Simulation summary

DFT (r2SCAN) run on melt-quenched amorphous Si–Te–Se (30 at.% Si, 59 at.% Te and 11 at.% Se) (remark: a learned potential made the glass) finished: total dielectric constant (electronic + ionic) = 12.5
r2SCAN+rVV10 run on amorphous Si87Mg13 oxynitride with 58% N (remark: a learned potential made the glass) finished: density (d) = 2.804 g/cm3, tensile modulus = 171 GPa, average cation coordination = 4.09, average distance between bonded atoms = 1.763 Å, formation energy E_f = -1.79 eV atom⁻¹
r2SCAN with HSE06's shift run on melt-quenched amorphous hafnium lanthanum yttrium oxide (La/(Hf+La+Y) = 0.32, Y/(Hf+La+Y) = 0.11) (remark: a learned potential made the glass) finished: theoretical E_Tauc = 5.43 eV, index of refraction at 633 nm = 2.066
DFT (r2SCAN) run on melt-quenched amorphous gallium indium zinc tin oxide (In/(Ga+In+Zn+Sn) = 0.2, Zn/(Ga+In+Zn+Sn) = 0.18, Sn/(Ga+In+Zn+Sn) = 0.12) (remark: a learned potential made the glass) finished: total dielectric constant (electronic + ionic) = 14.2
DFT (r2SCAN) run on melt-quenched amorphous aluminum lutetium oxide (Al0.62Lu0.38O1.5) (remark: a learned potential made the glass) finished: total dielectric constant (electronic + ionic) = 11.0
r2SCAN with HSE06's shift run on melt-quenched amorphous hafnium titanium lutetium scandium oxide (Ti/(Hf+Ti+Lu+Sc) = 0.24, Lu/(Hf+Ti+Lu+Sc) = 0.15, Sc/(Hf+Ti+Lu+Sc) = 0.08) (remark: a learned potential made the glass) finished: theoretical E_Tauc = 4.50 eV, index of refraction at 633 nm = 2.139
DFT (r2SCAN) run on melt-quenched amorphous HfAlON (33.4 at.% Hf, 1.8 at.% Al, 55.8 at.% O and 9.1 at.% N) (remark: a learned potential made the glass) finished: total dielectric constant (electronic + ionic) = 21.6
DFT (r2SCAN) run on melt-quenched amorphous Ni–Zr–N (84 at.% Ni, 9 at.% Zr and 7 at.% N) (remark: a learned potential made the glass) finished: density (d) = 8.499 g/cm3, mean coordination number ⟨r⟩ = 11.6, average distance between bonded atoms = 2.515 Å, formation energy E_f = -0.0631 eV atom⁻¹
r2SCAN+rVV10 run on melt-quenched amorphous lanthanum titanium aluminum oxide (Ti/(La+Ti+Al) = 0.28, Al/(La+Ti+Al) = 0.15) (remark: a learned potential made the glass) finished: density (d) = 5.378 g/cm3, tensile modulus = 91.2 GPa, average cation coordination = 6.21, average distance between bonded atoms = 2.287 Å, formation energy E_f = -3.59 eV atom⁻¹
DFT (r2SCAN) run on melt-quenched amorphous SiAlCaON (24.2 at.% Si, 8.8 at.% Al, 5.4 at.% Ca, 51.2 at.% O and 10.5 at.% N) (remark: a learned potential made the glass) finished: total dielectric constant (electronic + ionic) = 6.82
r2SCAN+rVV10 run on melt-quenched amorphous HfLaSiON (19.3 at.% Hf, 15 at.% La, 4.2 at.% Si, 45.5 at.% O and 16 at.% N) (remark: a learned potential made the glass) finished: density (d) = 7.574 g/cm3, tensile modulus = 107 GPa, average cation coordination = 6.03, average distance between bonded atoms = 2.259 Å, formation energy E_f = -3.11 eV atom⁻¹
r2SCAN+rVV10 run on melt-quenched amorphous silicon zinc oxide (Zn/(Si+Zn) = 0.39) (remark: a learned potential made the glass) finished: density (d) = 3.183 g/cm3, tensile modulus = 64.0 GPa, average cation coordination = 4.02, average distance between bonded atoms = 1.762 Å, formation energy E_f = -2.52 eV atom⁻¹
DFT (r2SCAN) run on melt-quenched amorphous gallium zinc oxide (Zn/(Ga+Zn) = 0.05) (remark: a learned potential made the glass) finished: total dielectric constant (electronic + ionic) = 11.5
r2SCAN with HSE06's shift run on amorphous Hf67Si23Al10 oxynitride with 30% N (remark: a learned potential made the glass) finished: theoretical E_Tauc = 4.05 eV, index of refraction at 633 nm = 2.158
r2SCAN with HSE06's shift run on melt-quenched amorphous SbTe (atomic ratio Sb:Te = 20:80) (remark: a learned potential made the glass) finished: index of refraction at 1550 nm = 5.204
r2SCAN+rVV10 run on melt-quenched amorphous tin aluminum tungsten oxide (Al/(Sn+Al+W) = 0.16, W/(Sn+Al+W) = 0.05) (remark: a learned potential made the glass) finished: density (d) = 6.244 g/cm3, tensile modulus = 124 GPa, average cation coordination = 5.70, average distance between bonded atoms = 2.028 Å, formation energy E_f = -1.95 eV atom⁻¹
r2SCAN with HSE06's shift run on melt-quenched amorphous SiBBaON (25.4 at.% Si, 11.1 at.% B, 3.2 at.% Ba, 39.2 at.% O and 21.1 at.% N) (remark: a learned potential made the glass) finished: theoretical E_Tauc = 5.31 eV, index of refraction at 633 nm = 1.663
DFT (r2SCAN) run on amorphous Si46H27C14N13 at 2.032 g/cm³ (remark: a learned potential made the glass) finished: total dielectric constant (electronic + ionic) = 7.87
r2SCAN+rVV10 run on amorphous Sb20Te70Se10 (remark: a learned potential made the glass) finished: density (d) = 5.786 g/cm3, tensile modulus = 20.3 GPa, mean coordination number ⟨r⟩ = 2.48, average distance between bonded atoms = 2.844 Å, formation energy E_f = 0.0359 eV atom⁻¹
r2SCAN with HSE06's shift run on melt-quenched amorphous hafnium strontium oxide (Sr/(Hf+Sr) = 0.5) (remark: a learned potential made the glass) finished: theoretical E_Tauc = 5.17 eV, index of refraction at 633 nm = 1.907
DFT (r2SCAN) run on melt-quenched amorphous titanium tantalum oxide (Ta/(Ti+Ta) = 0.45) (remark: a learned potential made the glass) finished: total dielectric constant (electronic + ionic) = 21.8
DFT (r2SCAN) run on melt-quenched amorphous zinc indium tungsten tin oxide (In/(Zn+In+W+Sn) = 0.17, W/(Zn+In+W+Sn) = 0.14, Sn/(Zn+In+W+Sn) = 0.05) (remark: a learned potential made the glass) finished: total dielectric constant (electronic + ionic) = 13.6
r2SCAN+rVV10 run on melt-quenched amorphous lanthanum titanium oxide (Ti/(La+Ti) = 0.4) (remark: a learned potential made the glass) finished: density (d) = 5.498 g/cm3, tensile modulus = 88.5 GPa, average cation coordination = 6.48, average distance between bonded atoms = 2.311 Å, formation energy E_f = -3.63 eV atom⁻¹
DFT (r2SCAN) run on melt-quenched amorphous tin indium gallium zinc oxide (In/(Sn+In+Ga+Zn) = 0.3, Ga/(Sn+In+Ga+Zn) = 0.2, Zn/(Sn+In+Ga+Zn) = 0.17) (remark: a learned potential made the glass) finished: total dielectric constant (electronic + ionic) = 13.7
DFT (r2SCAN) run on melt-quenched amorphous Sn–Sb–Se (5 at.% Sn, 17 at.% Sb and 78 at.% Se) (remark: a learned potential made the glass) finished: total dielectric constant (electronic + ionic) = 13.7
DFT (r2SCAN) run on melt-quenched amorphous Ge–Te–Se (19 at.% Ge, 5 at.% Te and 76 at.% Se) (remark: a learned potential made the glass) finished: total dielectric constant (electronic + ionic) = 9.93
r2SCAN+rVV10 run on melt-quenched amorphous silicon strontium aluminum boron oxide (Sr/(Si+Sr+Al+B) = 0.14, Al/(Si+Sr+Al+B) = 0.05, B/(Si+Sr+Al+B) = 0.05) (remark: a learned potential made the glass) finished: density (d) = 2.648 g/cm3, tensile modulus = 59.5 GPa, average cation coordination = 4.28, average distance between bonded atoms = 1.826 Å, formation energy E_f = -3.01 eV atom⁻¹
r2SCAN with HSE06's shift run on melt-quenched amorphous lanthanum aluminum oxide (La0.52Al0.48O1.5) (remark: a learned potential made the glass) finished: theoretical E_Tauc = 5.68 eV, index of refraction at 633 nm = 1.901
r2SCAN+rVV10 run on melt-quenched amorphous ZrHfSiON (28.7 at.% Zr, 5 at.% Hf, 1.8 at.% Si, 51.6 at.% O and 12.9 at.% N) (remark: a learned potential made the glass) finished: density (d) = 6.048 g/cm3, tensile modulus = 148 GPa, average cation coordination = 6.21, average distance between bonded atoms = 2.130 Å, formation energy E_f = -3.21 eV atom⁻¹
DFT (r2SCAN) run on amorphous Sn55Ga36Ge9 oxide (remark: a learned potential made the glass) finished: total dielectric constant (electronic + ionic) = 13.4
DFT (r2SCAN) run on melt-quenched amorphous silicon strontium oxide (Sr/(Si+Sr) = 0.08) (remark: a learned potential made the glass) finished: total dielectric constant (electronic + ionic) = 4.56
DFT (r2SCAN) run on amorphous Sn52In48 oxide (remark: a learned potential made the glass) finished: total dielectric constant (electronic + ionic) = 14.7